{"compound": "gaseous Ti(SH)2⁻", "system": "doublet, anion of: bis(sulfanyl)titanium", "method": "ωB97X-D3(BJ)", "remark": "a ground state's spin is unsure", "distance from central Ti to ligand S [angstrom]": 2.331, "θ_S-Ti-S [deg]": 167}
{"compound": "gaseous Ti(SH)4", "method": "PBE0-D3(BJ)", "Ti-S bond length (central atom to ligand) [angstrom]": 2.269, "central Ti atomic charge from intrinsic atomic orbitals [e]": 1.05, "q_Bader(Ti), central atom [e]": 1.86}